We ran r2SCAN on B on Mg's site next to Sc on Mg's site in MgO (Fm-3m) (in its lowest form at each charge) (remark: not checked against measurements) and found that its transition level above valence band (+2/+1) is 4.39 eV, its pressure coefficient of the transition level's height above the valence band (+2/+1) is -15 meV/GPa and its pressure coefficient of the transition level's depth below the conduction band (+2/+1) is 76 meV/GPa. We ran DD-r2SCAN on the Zn-H pair (Zn_Ga–H_i) in monoclinic Ga2O3 (4-fold O-coordinated Ga site, mean distance 1.84 Å, total magnetic moment 1 μB for q = +1 and 0 μB for q = 0) and found that its transition level above valence band (+1/0) is 1.41 eV and its transition level below conduction band (+1/0) is 4.13 eV. We ran r2SCAN+rVV10 with HSE06 band edges on Se-site H (H_Se) in ordered Mg0.5Zn0.5Se (P-4m2) (ordered alloy) (remark: the host's gap may be too narrow; this method missed its lab check) and found that its transition level above valence band (+1/-1) is 2.41 eV and its transition level below conduction band (+1/-1) is 0.53 eV. We ran DD-r2SCAN on O-site N (N_O) in theta-Al2O3 (C2/m) (3-fold Al-coordinated O site, mean distance 1.79 Å, total magnetic moment 0 μB for q = +1 and 1 μB for q = 0) and found that its transition level above valence band (+1/0) is 2.12 eV and its transition level below conduction band (+1/0) is 6.53 eV. When B-site Pd (Pd_B) in cubic BAs is calculated with DD-RSH-CAM (remark: less sure for a partly filled d or f shell), the transition level above valence band (+1/0) is 0.59 eV, the transition level below conduction band (+1/0) is 1.20 eV, the transition level above valence band (0/-1) is 1.18 eV and the transition level below conduction band (0/-1) is 0.61 eV. We ran HSE06 on the Sn-H pair (Sn_C–H_i) in diamond (C) (lowest formation energy configuration for each q) (remark: the pair may not be bound) and found that its transition level above valence band (0/-1) is 3.79 eV, its pressure coefficient of the transition level's height above the valence band (0/-1) is 3 meV/GPa and its pressure coefficient of the transition level's depth below the conduction band (0/-1) is 3 meV/GPa. We ran r2SCAN with HSE06 band edges + a polaron self-interaction correction on Al-site Li (Li_Al) in Al2MgO4 spinel (remark: the host's gap may be too narrow) and found that its transition level above valence band (-1/-2) is 2.78 eV and its transition level below conduction band (-1/-2) is 4.41 eV. When Al on Si's site next to interstitial C in diamond cubic Si (Fd-3m) (net spin 1 μB at charge 0 and 0 μB at charge -1, in a metastable form at charge -1) is calculated with HISS (remark: this method missed its lab check), the transition level above valence band (0/-1) is 1.19 eV and the transition level below conduction band (0/-1) is 0.23 eV. We ran DD-RSH-CAM on interstitial Ta (Ta_i) in ordered Mg0.5Zn0.5O (Pmc21) (ordered alloy) (remark: a lower state may be missing; spin-orbit coupling matters here, and is left out; less sure for a partly filled d or f shell; an unsure finite-size correction; the host's gap may be too wide; the guest may have taken a host atom's site; this method missed its lab check) and found that its transition level above valence band (+5/+3) is 3.60 eV and its transition level below conduction band (+5/+3) is 2.13 eV. We ran G0W0 from r2SCAN + r2SCAN relaxation energies on interstitial Pt (Pt_i) in Si2CN4 (Aea2) (remark: a lower state may be missing; spin-orbit coupling matters here, and is left out; less sure for a partly filled d or f shell; the host's gap may be too narrow; not converged with the cell's size; not checked against measurements) and found that its transition level above valence band (0/-2) is 4.26 eV. We ran r2SCAN+rVV10 on Co adatom on freestanding monolayer 1T-HfS2 (remark: depends on the cell's size; such values missed their lab check) and found that its transition level above valence band (0/-1) is 1.67 eV, its transition level below conduction band (0/-1) is -0.05 eV and its transition level relative to the vacuum level (0/-1) is -5.03 eV. We ran DD-RSH-CAM on Mg-site Ru (Ru_Mg) in ordered Mg0.25Zn0.75Se (P-43m) (ordered alloy) (remark: less sure for a partly filled d or f shell) and found that its transition level above valence band (0/-1) is 2.48 eV and its transition level below conduction band (0/-1) is 0.89 eV. When Zn-site Au (Au_Zn) in wurtzite ZnO (P63mc) (lowest formation energy configuration for each q) is calculated with r2SCAN (remark: not checked against measurements), the transition level above valence band (0/-1) is 0.70 eV, the pressure coefficient of the transition level's height above the valence band (0/-1) is 7 meV/GPa and the pressure coefficient of the transition level's depth below the conduction band (0/-1) is 3 meV/GPa. As measured, ZnO (P63mc) has a defect level above the valence band of 450 meV, or 0.45 eV (for Au, acceptor, approximate). When interstitial Fe in YAG (Y3Al5O12) (Ia-3d) is calculated with r2SCAN with HSE06 band edges (remark: a lower state may be missing; less sure for a partly filled d or f shell; the host's gap may be too narrow), the transition level above valence band (+2/+1) is 4.21 eV and the transition level below conduction band (+2/+1) is 2.04 eV. When O-site Se (Se_O) in alpha-BeO is calculated with DD-RSH-CAM (remark: an unsure finite-size correction; the carriers may be the host's own; a charge may not be stable; the host's gap may be too wide), the transition level above valence band (+6/+4) is 1.81 eV and the transition level below conduction band (+6/+4) is 9.85 eV. When Ge-site Pb (Pb_Ge) in cristobalite-like GeSe2 (I-42d) is calculated with HSE06 (remark: spin-orbit coupling matters here, and is left out; the host's gap may be too narrow), the transition level above valence band (0/-2) is 1.71 eV and the transition level below conduction band (0/-2) is 0.74 eV. We ran HSE06 on Al-site Rh (Rh_Al) in Al3YN4 (Cm) (ordered alloy, Wyckoff position 2a, coordinated by 4 N at an average distance of 1.95 Å) (remark: less sure for a partly filled d or f shell; the host's gap may be too narrow) and found that its transition level above valence band (-1/-2) is 3.01 eV and its transition level below conduction band (-1/-2) is 0.72 eV. We ran G0W0 from r2SCAN + r2SCAN+rVV10 relaxation energies on Te-site B (B_Te) in ordered Mg0.75Cd0.25Te (P-43m) (ordered alloy) (remark: spin-orbit coupling matters here, and is left out; a charge may not be stable; an unsure finite-size correction; the host's gap may be too narrow; not converged with the cell's size; not checked against measurements) and found that its transition level above valence band (+4/+3) is -0.07 eV. We ran r2SCAN on an extra Mo atom in amorphous Ge2As3Se5 (mean over cells' lowest sites) (remark: not checked against measurements; a learned potential made the glass; the guest binds to a flaw of the glass in some cells) and found that its transition level above valence band (+3/+1) is 0.08 eV and its transition level above valence band (+1/0) is 0.13 eV. We ran HSE06 on Sb-site Co (Co_Sb) in rhombohedral Sb2Te3 (R-3m) (remark: an unsure finite-size correction; spin-orbit coupling matters here, and is left out; less sure for a partly filled d or f shell; a charge may not be stable; this method missed its lab check) and found that its transition level above valence band (-1/-2) is 0.40 eV and its transition level below conduction band (-1/-2) is 0.07 eV. When substitutional Au (Au_Ge) in α-Ge (lowest formation energy configuration for each q) is calculated with HSE06 (remark: the spin is unsure), the transition level above valence band (+1/0) is 0.07 eV, the pressure coefficient of the transition level's height above the valence band (+1/0) is 6 meV/GPa and the pressure coefficient of the transition level's depth below the conduction band (+1/0) is 44 meV/GPa. Experiment gives Ge (Fd-3m) a defect level above the valence band of 0.04 eV (for Au, donor). We ran DD-r2SCAN on the N self-interstitial (N_i) in w-AlN (total magnetization (μB): 1 for q = +2, 2 for q = +1) and found that its transition level above valence band (+2/+1) is 0.82 eV and its transition level below conduction band (+2/+1) is 5.83 eV. We ran dielectric-dependent range-separated hybrid r2SCAN on Zr_W–V_Se complex in free-standing monolayer 2H-WSe2 (remark: a charge is only barely stable; such values missed their lab check) and found that its transition level above valence band (+1/0) is 0.14 eV, its transition level below conduction band (+1/0) is 2.44 eV and its transition level relative to the vacuum level (+1/0) is -5.63 eV. When O-site Se (Se_O) in trigonal YOF is calculated with G0W0 from r2SCAN + r2SCAN relaxation energies (remark: the host's gap may be too narrow; not converged with the cell's size; not checked against measurements), the transition level above valence band (+2/0) is 2.38 eV. We ran HSE06 on a vacancy of Hf next to interstitial H in monoclinic HfO2 (P21/c) (net spin 0 μB at charge +1 and 1 μB at charge 0, in a metastable form at charge +1) (remark: may be a broken-symmetry spin state; the host itself traps this carrier about as well) and found that its transition level above valence band (+1/0) is 0.21 eV and its transition level below conduction band (+1/0) is 5.51 eV. We ran HSE06 on Al-site Rh (Rh_Al) in CuAu-ordered Ga0.5Al0.5As (P-4m2) (ordered alloy) (remark: less sure for a partly filled d or f shell; a charge may not be stable) and found that its transition level above valence band (+2/+1) is 0.14 eV, its transition level below conduction band (+2/+1) is 1.71 eV, its transition level above valence band (-1/-2) is 1.76 eV and its transition level below conduction band (-1/-2) is 0.09 eV. When Na on Cd's site next to a vacancy of Cd in zinc-blende CdTe (F-43m) (in its lowest form at each charge) is calculated with r2SCAN (remark: the pair may not be bound; not checked against measurements), the transition level above valence band (-1/-3) is 0.81 eV, the pressure coefficient of the transition level's height above the valence band (-1/-3) is -5 meV/GPa and the pressure coefficient of the transition level's depth below the conduction band (-1/-3) is 84 meV/GPa. When an added Ir atom in a-WO3 (mean of per-cell minimum-energy sites) is calculated with DD-PBE0 on r2SCAN geometries (remark: not checked against measurements; a learned potential made the glass; charge or spin leaves the guest in some cells), the transition level above valence band (+3/+2) is 3.36 eV. When Ti-site Co (Co_Ti) in rutile TiO2 is calculated with r2SCAN with HSE06 band edges (remark: less sure for a partly filled d or f shell; the host's gap is unsure; this method missed its lab check), the transition level above valence band (+1/0) is 0.56 eV and the transition level below conduction band (+1/0) is 2.81 eV. We ran HISS on a vacant Zr site (Va_Zr) in zircon (ZrSiO4) (total magnetization (μB): 1 for q = -3, 0 for q = -4) (remark: one charge is never the lowest (negative U); this method missed its lab check) and found that its transition level above valence band (-3/-4) is 2.50 eV and its transition level below conduction band (-3/-4) is 4.92 eV. When Pd on Mo's site in 2H-MoSe2 (P63/mmc) is calculated with r2SCAN+rVV10 with HSE06 band edges (remark: less sure for a partly filled d or f shell), the transition level above valence band (+1/0) is 0.27 eV, the transition level below conduction band (+1/0) is 1.13 eV, the transition level above valence band (0/-1) is 0.69 eV and the transition level below conduction band (0/-1) is 0.71 eV. We ran DD-RSH-CAM on Hf-site Rh (Rh_Hf) in ordered Hf0.5Zr0.5O2 (P21) (ordered alloy) (remark: not converged with the cell's size; less sure for a partly filled d or f shell; the carriers may be the host's own; a charge may not be stable) and found that its transition level above valence band (+3/+2) is 0.49 eV and its transition level below conduction band (+3/+2) is 6.23 eV.